Compound & Symmetry & System & Theory & Remark & Result & measured \\
\hline
CdI2-type silicon disulfide & - & - & r2SCAN+rVV10 & - & conduction-band effective mass 0.38 m_e & - \\
delafossite CuInO2 & R-3m & Ru substituting for Cu, 1 in 7 & PBEsol+SOC & - & M$_{tot}$ per cell 3.038 μ_B; maximum spin magnetic moment on a single atom 2.179 μ_B; maximum absolute local orbital moment 0.417 μ_B & - \\
1T-palladium diselenide & P-3m1 & substitutional Ni on the Pd site, 1 of 9 replaced & HSE06 hybrid DFT & doubtful: it includes the strain energy of another functional's geometry & energy of substitution 0.08 eV & - \\
tetragonal indium phosphide & P4$_{2}$/mnm & (100) facet, 17.9 Å thick film & HSE12s & - & ionization potential 5.74 eV & InP (F-43m): ionisation energy = 5.65 eV ((100) face, cleaned and annealed surface, UV photoemission) \\
rhombohedral cadmium cyanamide & R-3m & (10-10) facet, 5.1 Å thick film & PET-MAD-S 1.6 (machine-learned potential) & - & γ$_{surf}$ 1.10 J m-2 & - \\
NbPtCu & P-6m2 & (11-20) surface, 8.6 Å film & DFT-LDA & - & work function 4.72 eV & - \\
cubic Nb$_{4}$Sr$_{3}$O$_{12}$ & Im-3 & - & HSE06 hybrid DFT & - & electronic DOS in a window of about ±0.4 eV centered on the Fermi energy 0.147 states/eV per atom & - \\
InPd$_{2}$Ti$_{2}$ & - & film with its surfaces parallel to the (100) planes, roughly 11 angstroms thick, using the ordered phase's crystallographic axes & r2SCAN meta-GGA & - & calculated energy band gap 0.00 eV & - \\
monoclinic In$_{2}$Ag$_{2}$SO$_{3}$ & Pm & - & DFT (PBEsol) & doubtful: the cell and its end members may not have kept one structure & mixing energy relative to AgInO$_{2}$ and AgInS$_{2}$ in the R-3m structure 77.22 meV per atom & - \\
monoclinic Mo$_{2}$S$_{3}$Te & C2/m & nanosheet, number of layers: 1 & r2SCAN+D3(BJ) & - & hole effective mass m$_{h}$* harmonically averaged over directions 3.486 m_e & - \\
hexagonal Zn$_{2}$Ni$_{6}$Ge & P-62m & - & r2SCAN+rVV10 & - & ΔE$_{f}$ -0.13 eV per atom & - \\
LaYNiCu & Amm2 & - & r2SCAN meta-GGA & - & volume per atom 22.3 Å^3/atom & - \\
triclinic In$_{7}$ZrS$_{8}$ & P1 & middle one of the dopant pairs & HSE06 hybrid DFT & - & calculated largest gap near E$_{F}$ 0.660 eV; calculated HOMO-LUMO energy gap ΔE$_{HL}$ 0.000 eV & - \\
TiAu & - & (100) film, about 14 Å thick, with Cu for the outermost Au & DFT (PBEsol) & - & magnetic moment per atom 0.39 μ_B/atom & - \\
Y2ScAlN4 & I-4 & neutral Al vacancy, 40-atom cell, from the pure elements & DFT (PBEsol) & - & formation energy E$_{f}$ 8.94 eV & - \\
LiAgCuPS4 & Aem2 & - & sX-LDA & doubtful: it includes the strain energy of another functional's geometry & mixing energy relative to Ag$_{2}$CuPS$_{4}$ and Li$_{2}$CuPS$_{4}$ in the Aem2 structure 9.803 meV per atom & - \\